Simulation summary

Calculations on an O atom (bonded to 2 In and 1 Ga; 3.71 Å from the defect) at interstitial H (charge -1; as a hydroxyl; nearest metals Ga at 2.4 Å, Zn at 2.7 Å, In at 2.7 Å, In at 2.9 Å and Ga at 2.9 Å) in amorphous InGaZnO4 of low density (4.75 g/cm³) with LAK on r2SCAN geometries (remark: such values missed their lab check; a learned potential made the glass; it may ionize in a larger cell; metals trap two of the electrons, and in HSE06 such forms are almost never as stable as charge +1) yield a ¹⁷O QCC (C_Q) of 4.13 MHz. With r²SCAN, we obtain for O bound to the Al vacancy in NbAl3 (niobium trialuminide) [I4/mmm] (lowest-energy Al site, O coordinated by 4 Al and 1 Nb) (remark: not checked against measurements; includes the vacancy's move to another kind of site) a vacancy trapping energy of interstitial oxygen neglecting zero-point energy (positive when trapping is favorable) of 0.61 eV and a binding energy Eb between the vacancy and the O interstitial (zero-point vibrations included, positive if binding is favourable) of 0.60 eV. Calculations on iridium on the hafnium site in ferroelectric orthorhombic hafnium dioxide (chemical potentials referenced to the elemental phases) with HSE (remark: a hybrid suits this metal reservoir poorly; not checked against measurements) yield a formation energy at the VBM for charge state -1 of 12.76 eV and a formation energy at the VBM for charge state -3 of 21.11 eV. Calculations on the gas-phase dissociative ionization e⁻ + ZnH(OiPr) → Zn(OiPr)⁺ + H + 2 e⁻ with CCSD(T)//ωB97X-D3(BJ) (remark: not checked against measurements) yield a minimum energy thermochemically required for the reaction at 0 K of 11.47 eV. Calculations on the 4H polytype of CaGeO3 (unstressed P31c structure) with HSE06 on r2SCAN+rVV10 geometries (remark: not checked against measurements; the 4H hexagonal cell's phonons weren't tested) yield a calculated bandgap energy of 4.83 eV. Calculations on the initial uptake of bis(ethylcyclopentadienyl)ruthenium after the inhibitor (dimethylamino)trimethylsilane (100 Pa; a full layer wherever it stays) on bare Ru(0001) versus amorphous HfO2 with 6.7 OH per nm² (precursor at 10 Pa) with transition-state theory on rev-vdW-DF2//r2SCAN+rVV10 (no better than guessing on published processes) (remark: this method missed its lab check on sticking probabilities; first steps on ideal surfaces, not a film's selectivity; one patch of a glass that a learned potential made; this approach missed its lab check on selectivity; uptake on HfO2 is rough; uptake on Ru(0001) is rough) yield a decadic logarithm of the uptake rate ratio r(Ru(0001))/r(HfO2) at 150 °C of 28.8 and a decadic logarithm of the uptake rate ratio r(Ru(0001))/r(HfO2) at 250 °C of 23.3. Calculations on loss of one H atom from adsorbed SiHCH3 to the surface, forming SiCH3* and H*, on Si-terminated MoSi2(112) in the tetragonal phase with rev-vdW-DF2 (remark: this method missed its lab check) yield an activation energy from the adsorbed reactant of 0.63 eV. With LAK on r2SCAN geometries, we obtain for an O atom (bonded to 2 Ga and 1 Zn; 3.56 Å from the defect) at interstitial H (charge -1; as H on metal; nearest metals Ga at 1.6 Å, Zn at 1.9 Å, Zn at 2.6 Å, Ga at 2.7 Å and Ga at 3.1 Å) in amorphous multicomponent oxide with In, Ga and Zn cations in a mole ratio of 1:3:6 (remark: such values missed their lab check; a learned potential made the glass; usually not the lowest form at this charge) a ¹⁷O QCC (C_Q) of 5.21 MHz. Calculations on a Zn atom (bonded to 4 O; 3.91 Å from the defect) at an O vacancy (charge 0; the missing O was bonded to 1 In, 1 Ga and 1 Zn; nearest metals Zn at 1.5 Å, Ga at 1.6 Å, In at 2.5 Å, Ga at 3.1 Å and Ga at 3.1 Å) in amorphous multicomponent oxide with In, Ga and Zn cations in a mole ratio of 1:3:2 with r²SCAN (remark: such values missed their lab check; a learned potential made the glass) yield a C_Q(⁶⁷Zn) of 16.4 MHz and a quadrupole asymmetry parameter η of 0.45. With ωB97M-V//ωB97X-D3(BJ), we obtain for gaseous BBr2BBr (remark: not checked against measurements; a ground state's spin is unsure) an electron affinity (adiabatic) of 1.76 eV. With LC-ωPBE-D3(BJ)/SMD//B3LYP-D4, we obtain for the aqueous SiH3-Cl + H2O reaction (Si–Cl cleavage assisted by HF) (associative attack at 1 molar etchant, with 3 more water molecules included explicitly) (remark: this method missed its lab check) a Gibbs energy of activation at 25 °C taken as the largest increase from the reactants or any preceding minimum of 32.1 kJ/mol and a log10 k (Eyring, per bond, k in s⁻¹, 25 °C, 1 M etchant) of 7.2. Calculations on the gas-phase dissociative electron attachment e⁻ + BCl(OMe) → B(OMe) + Cl⁻ with CCSD(T)//ωB97X-D3(BJ) (remark: not checked against measurements) yield a minimum energy thermochemically required for the reaction at 0 K of -0.50 eV. Calculations on an N atom (in C8H18N2W; bonded to C and W; one of 2 alike) of the adsorbed product of the step O-H* + O-W(NtBu)2(NMe2)* → (O)2W(NtBu)2* + HNMe2 (earlier: W(NtBu)2(NMe2)2 binds at O-H and loses NMe2 as HNMe2) on amorphous SiO2 with 4.1 OH per nm² (coverage 0.69 per nm²) with HSE06 ΔSCF on r2SCAN+rVV10 geometries (remark: not checked against measurements; one small patch, and a learned potential made the glass; the surface is metastable, as it has a lower form; the product may have lower forms) yield a core-level N 1s binding-energy shift (relative to N bonded to C and W in gaseous W(NtBu)2(NMe2)2) of 0.89 eV. With PBE0-D3(BJ)//ωB97X-D3(BJ), we obtain for the gas-phase dissociative electron attachment e⁻ + SnMeBr2 → SnMeBr⁻ + Br (remark: not checked against measurements) a minimum energy thermochemically required for the reaction at 0 K of 0.82 eV. Calculations on the transition state of the gas-phase ligand exchange RuF5 + SiH2Cl2 → RuClF4 + SiH2ClF (quartet path) with ωB97X-D3(BJ) yield an imaginary frequency magnitude of 172 cm⁻¹, a net Hirshfeld charge on the first reactant moiety of -0.08 e and a fragment spin population of reactant 1 of 2.94. With GGA-PBEsol, we obtain for ruthenium on a lattice site in Ir (iridium) (remark: this method missed its lab check) an isotropic elastic dipole (positive for lattice expansion) of -1.8 eV.